* gaseous Ir(OH), name: hydroxoiridium: binary-encounter-Bethe (BEB) theory on Hartree-Fock orbitals with an ωB97M-V threshold (remark: not checked against measurements; its ionization threshold is unsure; Hartree-Fock's electronic state may differ from DFT's) σ_ion (total, electron impact, 10 eV) 0.165 Å², σ_ion (total, electron impact, 12 eV) 0.691 Å², σ_ion (total, electron impact, 15 eV) 1.79 Å², σ_ion (total, electron impact, 20 eV) 3.59 Å², σ_ion (total, electron impact, 30 eV) 5.92 Å², σ_ion (total, electron impact, 50 eV) 7.73 Å²
* gaseous ZnI, name: zinc monoiodide: binary-encounter-Bethe (BEB) theory on Hartree-Fock orbitals with an ωB97M-V threshold (remark: not checked against measurements) σ_ion (total, electron impact, 10 eV) 0.313 Å², σ_ion (total, electron impact, 12 eV) 1.50 Å², σ_ion (total, electron impact, 15 eV) 3.31 Å², σ_ion (total, electron impact, 20 eV) 5.41 Å², σ_ion (total, electron impact, 30 eV) 7.54 Å², σ_ion (total, electron impact, 50 eV) 8.63 Å²
* gaseous FeI(CO)2, name: dicarbonyliodoiron: binary-encounter-Bethe (BEB) theory on Hartree-Fock orbitals with an ωB97M-V threshold (remark: not checked against measurements; Hartree-Fock's electronic state may differ from DFT's) σ_ion (total, electron impact, 10 eV) 0.301 Å², σ_ion (total, electron impact, 12 eV) 1.50 Å², σ_ion (total, electron impact, 15 eV) 3.27 Å², σ_ion (total, electron impact, 20 eV) 5.64 Å², σ_ion (total, electron impact, 30 eV) 9.34 Å², σ_ion (total, electron impact, 50 eV) 12.3 Å²
* gaseous Co(OMe)2, name: dimethoxocobalt: binary-encounter-Bethe (BEB) theory on Hartree-Fock orbitals with an ωB97M-V threshold (remark: not checked against measurements; Hartree-Fock's electronic state may differ from DFT's) σ_ion (total, electron impact, 10 eV) 0.0528 Å², σ_ion (total, electron impact, 12 eV) 0.284 Å², σ_ion (total, electron impact, 15 eV) 1.21 Å², σ_ion (total, electron impact, 20 eV) 3.30 Å², σ_ion (total, electron impact, 30 eV) 6.87 Å², σ_ion (total, electron impact, 50 eV) 10.3 Å²
* gaseous WCl3(OH), name: trichloro(hydroxo)tungsten: binary-encounter-Bethe (BEB) theory on Hartree-Fock orbitals with an ωB97M-V threshold (remark: not checked against measurements; Hartree-Fock's electronic state may differ from DFT's) σ_ion (total, electron impact, 10 eV) 0.153 Å², σ_ion (total, electron impact, 12 eV) 0.394 Å², σ_ion (total, electron impact, 15 eV) 1.49 Å², σ_ion (total, electron impact, 20 eV) 4.97 Å², σ_ion (total, electron impact, 30 eV) 9.75 Å², σ_ion (total, electron impact, 50 eV) 13.7 Å²
* gaseous nPr, name: propyl radical: binary-encounter-Bethe (BEB) theory on Hartree-Fock orbitals with an ωB97M-V threshold (remark: not checked against measurements) σ_ion (total, electron impact, 10 eV) 0.187 Å², σ_ion (total, electron impact, 12 eV) 0.391 Å², σ_ion (total, electron impact, 15 eV) 0.964 Å², σ_ion (total, electron impact, 20 eV) 2.72 Å², σ_ion (total, electron impact, 30 eV) 5.46 Å², σ_ion (total, electron impact, 50 eV) 7.78 Å²
* gaseous GaBr3(PMe3), name: tribromo(trimethylphosphine)gallium: binary-encounter-Bethe (BEB) theory on Hartree-Fock orbitals with an ωB97M-V threshold (remark: not checked against measurements) σ_ion (total, electron impact, 10 eV) 0.0862 Å², σ_ion (total, electron impact, 12 eV) 1.32 Å², σ_ion (total, electron impact, 15 eV) 4.78 Å², σ_ion (total, electron impact, 20 eV) 10.8 Å², σ_ion (total, electron impact, 30 eV) 18.9 Å², σ_ion (total, electron impact, 50 eV) 25.0 Å²
* gaseous VCl3(OEt), name: trichloro(ethoxo)vanadium: binary-encounter-Bethe (BEB) theory on Hartree-Fock orbitals with an ωB97M-V threshold (remark: not checked against measurements; Hartree-Fock's electronic state may differ from DFT's) σ_ion (total, electron impact, 10 eV) 0.0784 Å², σ_ion (total, electron impact, 12 eV) 0.270 Å², σ_ion (total, electron impact, 15 eV) 1.52 Å², σ_ion (total, electron impact, 20 eV) 5.55 Å², σ_ion (total, electron impact, 30 eV) 11.4 Å², σ_ion (total, electron impact, 50 eV) 16.6 Å²
* gaseous ZnH(SiMe3), name: hydrido(trimethylsilyl)zinc: binary-encounter-Bethe (BEB) theory on Hartree-Fock orbitals with an ωB97M-V threshold (remark: not checked against measurements) σ_ion (total, electron impact, 10 eV) 0.353 Å², σ_ion (total, electron impact, 12 eV) 0.936 Å², σ_ion (total, electron impact, 15 eV) 2.54 Å², σ_ion (total, electron impact, 20 eV) 6.24 Å², σ_ion (total, electron impact, 30 eV) 11.2 Å², σ_ion (total, electron impact, 50 eV) 15.0 Å²
* gaseous MoO2(OMe), name: methoxodioxomolybdenum: binary-encounter-Bethe (BEB) theory on Hartree-Fock orbitals with an ωB97M-V threshold (remark: not checked against measurements; Hartree-Fock's electronic state may differ from DFT's) σ_ion (total, electron impact, 10 eV) 0.0639 Å², σ_ion (total, electron impact, 12 eV) 0.206 Å², σ_ion (total, electron impact, 15 eV) 0.780 Å², σ_ion (total, electron impact, 20 eV) 2.65 Å², σ_ion (total, electron impact, 30 eV) 5.94 Å², σ_ion (total, electron impact, 50 eV) 9.07 Å²
* gaseous SbH2(NHMe), name: dihydrido(methylamido)antimony: binary-encounter-Bethe (BEB) theory on Hartree-Fock orbitals with an ωB97M-V threshold (remark: not checked against measurements) σ_ion (total, electron impact, 10 eV) 0.299 Å², σ_ion (total, electron impact, 12 eV) 1.04 Å², σ_ion (total, electron impact, 15 eV) 2.40 Å², σ_ion (total, electron impact, 20 eV) 4.82 Å², σ_ion (total, electron impact, 30 eV) 8.10 Å², σ_ion (total, electron impact, 50 eV) 10.4 Å²
* gaseous As(tBu), name: (tert-butyl)arsenic: binary-encounter-Bethe (BEB) theory on Hartree-Fock orbitals with an ωB97M-V threshold (remark: not checked against measurements) σ_ion (total, electron impact, 10 eV) 0.572 Å², σ_ion (total, electron impact, 12 eV) 1.46 Å², σ_ion (total, electron impact, 15 eV) 2.93 Å², σ_ion (total, electron impact, 20 eV) 6.24 Å², σ_ion (total, electron impact, 30 eV) 10.9 Å², σ_ion (total, electron impact, 50 eV) 14.4 Å²